Simulation summary

- Si3C in Pmn21, -1.5% biaxial strain in the (100) plane, other dimensions held: DFT (r2SCAN) near-Fermi-level density of states (DOS, window half-width ≈ 0.2 eV) 0.058 states/eV per atom, E_strain 8.058 meV atom⁻¹, mean in-plane stress (negative in compression) -6.000 GPa
- trigonal SnPbGe2Te6 in P312, no. 149, -0.5% biaxial strain parallel to (0001): HSE12s+SOC near-Fermi-level density of states (DOS, window half-width ≈ 0.2 eV) 0.243 states/eV per atom
- cubic CrC (chromium monocarbide) in Fm-3m, no. 225: hybrid DFT (HSE06) near-Fermi-level density of states (DOS, window half-width ≈ 0.2 eV) 0.153 states/eV per atom, spin polarization P close to the Fermi level 62.15 %, largest atomic spin magnetic moment 2.317 μ_B
- tetragonal CoNiAl2 in P4/mmm, no. 123, lattice fixed to that of CoNiZn2: DFT (r2SCAN) near-Fermi-level density of states (DOS, window half-width ≈ 0.2 eV) 0.302 states/eV per atom, ⟨vF⟩ 6.234 10⁵ m/s
- orthorhombic TiNbNi in Fmmm, no. 69: HSE12+SOC near-Fermi-level density of states (DOS, window half-width ≈ 0.2 eV) 0.550 states/eV per atom
- HfZr2Ru3 in P4/mmm: DFT-PBEsol near-Fermi-level density of states (DOS, window half-width ≈ 0.2 eV) 0.288 states/eV per atom, G_Hill 90.69 GPa, modulus of elasticity (Hill average) 236.8 GPa, elastic stiffness constant C11 368.8 GPa, elastic stiffness constant C12 117.1 GPa, elastic stiffness constant C13 121.7 GPa
- tetragonal RuCu2Al3 in P4/mmm, no. 123: r2SCAN+rVV10+SOC near-Fermi-level density of states (DOS, window half-width ≈ 0.2 eV) 0.177 states/eV per atom
- hexagonal La2PdCuGe2 in P-6m2, no. 187, lattice fixed to that of La2NiCuGe2: hybrid DFT (HSE06) near-Fermi-level density of states (DOS, window half-width ≈ 0.2 eV) 0.289 states/eV per atom
- orthorhombic TaRh2 in Cmmm, no. 65, -0.8% biaxial strain parallel to (001): HSEsol+SOC near-Fermi-level density of states (DOS, window half-width ≈ 0.2 eV) 0.313 states/eV per atom, E_strain 2.709 meV atom⁻¹, mean in-plane stress (negative in compression) -3.747 GPa
- AuCu2 in Immm: DFT (r2SCAN) near-Fermi-level density of states (DOS, window half-width ≈ 0.2 eV) 0.262 states/eV per atom, ⟨vF⟩ 10.55 10⁵ m/s, G_Hill 40.24 GPa, modulus of elasticity (Hill average) 111.3 GPa, VRH Poisson's ratio 0.383, vL (polycrystal) 4.012 km/s
- orthorhombic ScInCdAl in Pmmm, no. 47: revTPSS near-Fermi-level density of states (DOS, window half-width ≈ 0.2 eV) 0.345 states/eV per atom
- cubic TaRu2Cu in Fm-3m, no. 225, lattice fixed to that of TaRu2Al: SCAN near-Fermi-level density of states (DOS, window half-width ≈ 0.2 eV) 1.343 states/eV per atom, ⟨vF⟩ 2.854 10⁵ m/s